DFT results

| Compound | Space group | System | Functional | Result |
|---|---|---|---|---|
| scandium indium gallium sulfide Sc2InGaS6 | Cm, no. 8 | ε_biax = +2% in the (001) plane, all other strains zero | LDA | CBM effective mass 0.83 mₑ |
| zinc indium aluminum oxide Zn2InAl3O8 | R-3m, no. 166 | under 12 GPa pressure | PET-MAD-S 1.6 (machine-learned potential) | mean atomic volume 10 A^3/atom |
| intermetallic AgIn | Imma, no. 74 | - | PBE | electronic DOS in a window of about ±0.2 eV centered on the Fermi energy 0.316 states/eV per atom; average Fermi velocity 10.68 10⁵ m/s |
| HfPdNi2Ge2 | P4mm | - | PBEsol | mean atomic volume 14 A^3/atom |